LAK on r2SCAN geometries gives an O atom (neighbours Ga at 1.79 Å (which has 4 O), In at 2.10 Å (5 O), In at 2.21 Å (5 O); 2.0 Å from the defect) at an O vacancy holding one H (charge -1; as H on metal; the missing O was bonded to 1 In, 1 Ga and 1 Zn; nearest metals Ga at 1.8 Å, Zn at 2.1 Å, In at 2.3 Å, Zn at 2.9 Å and Zn at 3.2 Å) in underdense amorphous InGaZnO4 of density 5.24 g/cm³ (remark: such values missed their lab check; a learned potential made the glass; it may ionize in a larger cell; metals trap two of the electrons, and in HSE06 such forms are almost never as stable as charge +1) a ¹⁷O QCC (C_Q) of 5.12 MHz and an electric field gradient asymmetry parameter of 0.65. r2SCAN+rVV10 predicts that an adsorbed Ru monomer on a pseudomorphic Pd double layer on W(110) (remark: the adatom is metastable, as it's lower once it enters or rearranges the surface; the added element's arrangement is assumed) has a ΔE for adatom–surface atom exchange of -0.142 eV. LDA on rescaled PBEsol geometries predicts that Rh(221) in #225 (off-cut from (111), not reconstructed) (remark: not checked against measurements) has a specific surface energy of 2.94 J m⁻². r2SCAN+rVV10 gives one H2O molecule in glassy SiO2 (at the bottleneck of one simulation cell, centered 2.48 Å from the nearest atom of the unperturbed glass, shortest guest–host contact H···O 1.86 Å) (remark: this method missed its lab check on average over such films; a learned potential made the glass; the gas only turns or shifts at the saddle; the barrier is only a lower bound for its path; one of the path's saddles is unconfirmed, so the barrier may be too low; the top is approximate, as no saddle converged) a permeation activation energy EP (maximum along the most favorable pathway through the glass, measured from the free gas) of -0.22 eV, a migration barrier from the lowest-energy site to the highest saddle point on the most favorable path through the glass of 0.31 eV and a zero-point energy correction to the permeation barrier of 0.08 eV. rev-vdW-DF2 predicts that Al(CH3)F on Mo(110) (remark: some starts fell apart, so it may be short-lived) has a q_Bader(ads) of 0.02 e, a change in work function due to adsorption of one adsorbate per 1.12 nm² of -0.04 eV and a highest harmonic vibrational frequency of the adsorbate of 3029 cm⁻¹. r2SCAN gives a Se-for-N substitution (Se_N) in β-Si3N4 (N site with 3 Si ligands, mean bond length 1.73 Å, net spin moment 1 μB when the charge is 0 and 0 μB when it is -1) (remark: one charge is never the lowest (negative U); such values missed their lab check) an energy released on relaxing charge state 0 from the equilibrium geometry of charge state -1 to its own of 1.21 eV, an electron–phonon coupling strength (Huang–Rhys factor) in charge state 0, from the geometry of charge state -1 of 26, an effective phonon energy ħΩ in charge state 0, along the 0/-1 configuration coordinate of 41 meV, an energy released on relaxing charge state -1 from the equilibrium geometry of charge state 0 to its own of 1.31 eV, an electron–phonon coupling strength (Huang–Rhys factor) in charge state -1, from the geometry of charge state 0 of 26 and an effective phonon energy ħΩ in charge state -1, along the 0/-1 configuration coordinate of 46 meV. rev-vdW-DF2 gives Ru(cymene)(chd) adsorbed on Ru(0001) precovered with 3.8 NH per nm² (1.59 nm² cell, chd: 1,3-cyclohexadiene, cymene: p-cymene) (remark: this method missed its lab check on clean surfaces; it binds differently on the clean surface) a coverage-induced change in adsorption energy from the clean surface (positive if weaker) of 0.75 eV. HSE06 (partly with r2SCAN force constants) + T-matrix and Boltzmann transport predicts that an Au-for-Ge substitution (Au_Ge) in zinc-blende GeSi (modeled as ordered, charge state q = -1, no phonon scattering by electrons or holes) (remark: the same calculation in r2SCAN missed its lab check on dopants that give free carriers; rough, as its electronic state depends on the k-points; the real, disordered material conducts heat much less well; the force constants are rough) has a threshold defect concentration (10% decrease in lattice thermal conductivity κ_lat, 300 K) of 4.2e+17 cm^-3 and a threshold defect concentration (50% decrease in lattice thermal conductivity κ_lat, 300 K) of 1.2e+19 cm^-3. rev-vdW-DF2 gives NbCl3 adsorbed on Si-terminated NbSi2(10-12) (remark: this method missed its lab check; the surface itself rearranges) an E_ads (negative if bound) of -4.36 eV and an E_f [reference phases: Nb(s), HCl(g), H2(g)] of -4.59 eV. rev-vdW-DF2//r2SCAN+rVV10 gives the reaction GeH4 → GeH3* + H* (with the H going to the surface's O) on a-HfO2 with a surface OH coverage of 6.7 per nm² (1.19 nm² surface unit cell) (remark: r2SCAN+rVV10 missed its lab check on barriers; one patch of a glass that a learned potential made; other bonds change too) a surface reaction barrier starting from the adsorbed state of 0.85 eV and a ΔETS (vs. separated reactants) of 0.53 eV. rev-vdW-DF2 with HSE06 band edges gives a Si-for-In substitution (Si_In) in zinc-blende InSb in #216 (using elemental reference phases for the atomic chemical potentials) (remark: an unsure finite-size correction; not checked against measurements) a defect formation energy E^f for a mid-gap Fermi level of 0.66 eV and a q minimizing the formation energy E_f(q) at EF = Eg/2 above the VBM of 1 e. transition-state theory on rev-vdW-DF2//r2SCAN+rVV10 predicts that the reaction MoO2Br2 → MoO2Br* + Br* at a full inhibitor layer of acetylacetone (enol) (bound by Hacac → C5H7O2* + ½ H2; 3.4 per nm²), less one molecule per cell, on pristine TiN(100) (A = 1.78 nm², P = 10 Pa) (remark: not checked against measurements; from a constrained structure, not a true saddle; the adsorbed precursor is ionized, so this holds only at about one per cell; the top may be a constrained point on the way into the layer; with estimated vibrations) has a log10 of the net rate per site in s⁻¹ at 250 °C, ignoring competing reactions of 3.8, a log10 of the net rate per site in s⁻¹ at 400 °C, ignoring competing reactions of 3.0 and a log10 of the net rate per site in s⁻¹ at 550 °C, ignoring competing reactions of 2.5.